Simulation summary

When a (101)-oriented Y2ScAu2 surface [P4/mbm, tetragonal] (11.8 Å thin film) is calculated with DFT (r2SCAN), the mean nearest-neighbour (NN) spacing is 2.886 Å, the film thickness t from the outermost nuclear positions is 10.98 Å and the minimum nearest-neighbour distance is 2.808 Å. When the (11-20) surface of Ag2AuIn [P3m1] (6.0 Å film) is calculated with DFT (r2SCAN), the mean nearest-neighbour (NN) spacing is 2.762 Å, the film thickness t from the outermost nuclear positions is 5.223 Å and the minimum nearest-neighbour distance is 2.638 Å. We ran DFT (r2SCAN) on a (110)-oriented ZrAuGa surface [F-43m, cubic] (17.6 Å thin film) and found that its mean nearest-neighbour (NN) spacing is 2.680 Å, its film thickness t from the outermost nuclear positions is 15.54 Å and its minimum nearest-neighbour distance is 2.606 Å. We ran DFT (PBEsol) on a (110)-oriented VPd surface [Pnma, orthorhombic] (3.9 Å thin film) and found that its mean nearest-neighbour (NN) spacing is 2.351 Å, its film thickness t from the outermost nuclear positions is 2.780 Å and its minimum nearest-neighbour distance is 2.158 Å. When a (100)-oriented TaRuRhGe surface [I-4m2, tetragonal] (8.0 Å thin film) is calculated with DFT (r2SCAN), the mean nearest-neighbour (NN) spacing is 2.646 Å, the film thickness t from the outermost nuclear positions is 6.186 Å and the minimum nearest-neighbour distance is 2.618 Å. We ran HSE06+D3 on a two-dimensional (2D) nanosheet of SnSe2 (tin(IV) selenide) [R-3m, rhombohedral] (1-layer slab) and found that its mean nearest-neighbour (NN) spacing is 2.700 Å, its out-of-plane distance between the outermost atoms is 3.131 Å and its cell parameter a is 3.810 Å. We ran hybrid DFT (HSE06) on a (11-20)-oriented NaYTl2Cl6 surface [R-3, rhombohedral] (3.8 Å thin film) and found that its mean nearest-neighbour (NN) spacing is 2.640 Å, its film thickness t from the outermost nuclear positions is 2.369 Å and its minimum nearest-neighbour distance is 2.521 Å. When the (010) surface of Sn4OF6 [P212121] (10.7 Å film) is calculated with hybrid DFT (HSE06), the mean nearest-neighbour (NN) spacing is 2.077 Å, the film thickness t from the outermost nuclear positions is 10.75 Å and the minimum nearest-neighbour distance is 2.010 Å. When a (100)-oriented V4Ru4Ir5 surface [I4/m, tetragonal] (14.5 Å thin film) is calculated with DFT (PBEsol), the mean nearest-neighbour (NN) spacing is 2.543 Å, the film thickness t from the outermost nuclear positions is 13.77 Å and the minimum nearest-neighbour distance is 2.417 Å. We ran hybrid DFT (HSE06) on a (010)-oriented RhNbO4 surface [P2/c, monoclinic] (11.4 Å thin film) and found that its mean nearest-neighbour (NN) spacing is 1.908 Å, its film thickness t from the outermost nuclear positions is 10.19 Å and its minimum nearest-neighbour distance is 1.840 Å. When a (010)-oriented BaAu2SnS4 surface [I222, orthorhombic] (3.8 Å thin film) is calculated with hybrid DFT (HSE06), the mean nearest-neighbour (NN) spacing is 2.436 Å, the film thickness t from the outermost nuclear positions is 2.596 Å and the minimum nearest-neighbour distance is 2.314 Å. We ran DFT (r2SCAN) on the (100) surface of LaNiAs2 [P4/nmm] (5.9 Å film) and found that its mean nearest-neighbour (NN) spacing is 2.597 Å, its film thickness t from the outermost nuclear positions is 4.175 Å and its minimum nearest-neighbour distance is 2.257 Å. We ran DFT (r2SCAN) on a (10-10)-oriented LaY2In6 surface [P6/mmm, hexagonal] (7.4 Å thin film) and found that its mean nearest-neighbour (NN) spacing is 3.089 Å, its film thickness t from the outermost nuclear positions is 5.415 Å and its minimum nearest-neighbour distance is 2.877 Å. We ran DFT (PBEsol) on a (110)-oriented orthorhombic barium vanadium sulfide surface (11.5 Å thin film) and found that its mean nearest-neighbour (NN) spacing is 2.434 Å, its film thickness t from the outermost nuclear positions is 9.595 Å and its minimum nearest-neighbour distance is 2.198 Å. When a film with its surfaces parallel to the (110) planes of Hf2ZnIn (about 8 Å thick, with gallium in place of the outermost indium) is calculated with DFT (PBEsol), the mean nearest-neighbour (NN) spacing is 2.842 Å, the out-of-plane distance between the outermost atoms is 6.264 Å and the nearest-neighbor distance between a substituted site and the rest of the film is 2.926 Å. We ran DFT (r2SCAN) on a (101)-oriented Mg3Ge2 surface [P43212, tetragonal] (9.9 Å thin film) and found that its mean nearest-neighbour (NN) spacing is 2.670 Å, its film thickness t from the outermost nuclear positions is 8.564 Å and its minimum nearest-neighbour distance is 2.506 Å.